First-principles data

Within r²SCAN+U, Mg2MnSc2V3O2(PO4)4(OH)F (P1) is found to have a formation energy of -2.72 eV per atom.
Within HSE06+D3, NdFeTe3 (P4/nmm) is found to have a volume of 27.4 Å³ per atom.
Co2SrGeO6 (P21/c) was studied in r²SCAN+U, where its volume equals 12.3 Å³ per atom.
Within r²SCAN, SrMnO2 (P63mc) is found to have a gain of a spin spiral over the lowest collinear order of 4.5 meV per magnetic atom, a twist of the spin spiral of 678 ° per nm, a period of the spin spiral of 5 Å and an angle from collinear of the spiral's nearest spins that turn of 60 °.
Within r²SCAN, Ba2CuZrN3 (P4mm) is found to have a density of 5.83 g/cm³, an energy above competing phases of 44 meV/atom and a cohesive energy of 5.05 eV/atom.
Ca3DyAlTi3O12 (Pc) was studied in B3LYP, where its volume equals 11.1 Å³ per atom.
Within r²SCAN, Li2BaSn (Pmmn) is found to have a shear modulus of 16 GPa and a Young's modulus of 39 GPa.
Within r²SCAN, HfGa2O5 (P21/c) is found to have a density of 7.97 g/cm³, an energy above competing phases of 61 meV/atom and a cohesive energy of 5.95 eV/atom.
a (02-21)-oriented Cs6O4N10 surface (R-3c) was studied in r²SCAN+rVV10 (remark: perhaps lowered by a distortion), where its surface energy equals 0.19 J/m².
Ge3O5 (P1) was studied in r²SCAN, where its volume equals 14.2 Å³ per atom.
a (01-18)-oriented Sn3InSb surface (R-3m) was studied in r²SCAN+rVV10, where its surface energy equals 0.72 J/m².
Within r²SCAN, InCo3 (P4/nmm) (remark: the magnetic order is undecided) is found to have a largest atomic moment of 1.96 μB, a magnetisation of 1.07 T, a size of the spin polarisation at Fermi level of 45 % and a lead of parallel spins over the best other order of 0.0 meV per magnetic atom.